HSE06 predicts that Mg3Cd2HgTe6 (Cm, #8) has an average bond length from Mg to its 4 closest atoms of 2.801 angstrom. HSE06 predicts that Hg2Mg4SSe5 (Cm, #8) has an average bond length from Mg to its 4 closest atoms of 2.567 angstrom. HSE06 gives MgBe3Cd2Se6 (P1) an average bond length from Mg to its 4 closest atoms of 2.534 angstrom. HSE06 predicts that MgHgZn6SeSTe6 (Cm, #8) has an average bond length from Mg to its 4 closest atoms of 2.617 angstrom and an average bond length from Hg to its 4 closest atoms of 2.709 angstrom.